Simulation summary

compound; symmetry; case; theory; remark; result
GaH6Y; R-3m; +1% (0001) biaxial strain; PET-OMAD-S (machine-learned potential); -; lowest zone-center optical phonon frequency (negative if imaginary) -130.7 cm-1
AsCl2F; Cm; P = 6 GPa; r2SCAN+D3(BJ); -; lowest zone-center optical phonon frequency (negative if imaginary) 97.08 cm-1
AlCTi2; R-3m; -; HSE06; -; lowest zone-center optical phonon frequency (negative if imaginary) 182.9 cm-1
CdI2-type S2Si; -; +1.5% (0001) biaxial strain; HSE06+D3; -; lowest zone-center optical phonon frequency (negative if imaginary) 240.0 cm-1
CaIn2La4N2Sr; I4/mmm; +2.4% [110] uniaxial strain; CHGNet 0.3.0 (machine-learned potential); -; lowest zone-center optical phonon frequency (negative if imaginary) -307.0 cm-1
GeSiCSn; P3m1; -; HISS; -; lowest zone-center optical phonon frequency (negative if imaginary) 91.12 cm-1
AsK2Mg2P; P4mm; -; PBEsol; -; "lowest zone-center optical phonon frequency (negative if imaginary) 99.88 cm-1; relative permittivity εr (electronic contribution, averaged over directions) 6.508; isotropically averaged refractive index n(λ → ∞) 2.551"
D03 Fe3Si; -; -3.6% [110] uniaxial strain, lateral dimensions fixed; MACE-MPA-0 (machine-learned potential); -; lowest zone-center optical phonon frequency (negative if imaginary) 202.9 cm-1
BePbGe2P4; I-4; -; MACE-MPA-0 (machine-learned potential); -; lowest zone-center optical phonon frequency (negative if imaginary) 46.29 cm-1
As6Ga5In3P2; R3m; P = 3 GPa; PBEsol; -; lowest zone-center optical phonon frequency (negative if imaginary) 24.63 cm-1
ClI3MgRb2; Immm; -; r2SCAN; -; "lowest zone-center optical phonon frequency (negative if imaginary) 29.60 cm-1; relative permittivity εr (electronic contribution, averaged over directions) 3.032; isotropically averaged refractive index n(λ → ∞) 1.741"
Pb5Se4Te; R-3m; -; r2SCAN; -; lowest zone-center optical phonon frequency (negative if imaginary) 21.30 cm-1
Ge5SSe3Te; R3m; P = 6 GPa; MACE-MPA-0 (machine-learned potential); doubtful: this method may have relaxed the cell to another structure than the given one; lowest zone-center optical phonon frequency (negative if imaginary) 59.30 cm-1
wurtz-kesterite Cu2S4SiZn; -; -1% [100] uniaxial strain; PBEsol; -; "lowest zone-center optical phonon frequency (negative if imaginary) 66.94 cm-1; relative permittivity εr (electronic contribution, averaged over directions) 7.760; isotropically averaged refractive index n(λ → ∞) 2.786"
AsGa3Sb2; I-4m2; -; PBEsol; -; "lowest zone-center optical phonon frequency (negative if imaginary) 50.65 cm-1; lattice thermal conductivity at 300 K, averaged over x, y and z 18.83 W m⁻¹ K⁻¹; κph(300 K) perpendicular to the c axis 20.16 W m⁻¹ K⁻¹; phonon thermal conductivity along the c-axis at 300 K 16.19 W m⁻¹ K⁻¹; average κL at 300 K (isotopically pure) 19.21 W m⁻¹ K⁻¹"
AlHfTi6; P-6m2; -0.5% (0001) biaxial strain; r2SCAN; -; lowest zone-center optical phonon frequency (negative if imaginary) 77.06 cm-1
AsO6SrV; P312; -; PET-OMat-S (machine-learned potential); -; lowest zone-center optical phonon frequency (negative if imaginary) 85.25 cm-1
Na2SnTe4Zr; P2/m; -; r2SCAN; -; lowest zone-center optical phonon frequency (negative if imaginary) 41.31 cm-1
As2GeSn; I-42d; -; HSE06; -; lowest zone-center optical phonon frequency (negative if imaginary) 43.14 cm-1
AgAl4LaMg; P4/mmm; -; PBEsol; -; lowest zone-center optical phonon frequency (negative if imaginary) 88.88 cm-1
Ca2VAsO7; Cm; -0.5% uniaxial strain along [100]; r2SCAN; -; "lowest zone-center optical phonon frequency (negative if imaginary) 109.4 cm-1; relative permittivity εr (electronic contribution, averaged over directions) 3.163; isotropically averaged refractive index n(λ → ∞) 1.778"
AgAu3Zn4; R-3m; [0001]–[11-20] shear strain: +3.38%; PBEsol; -; lowest zone-center optical phonon frequency (negative if imaginary) 42.66 cm-1
Co2Ge2Si; P-3m1; -; r2SCAN; -; lowest zone-center optical phonon frequency (negative if imaginary) 147.4 cm-1
Ni5SiAs; P4/mmm; +0.5% uniaxial strain along [001]; PBEsol; -; lowest zone-center optical phonon frequency (negative if imaginary) 148.3 cm-1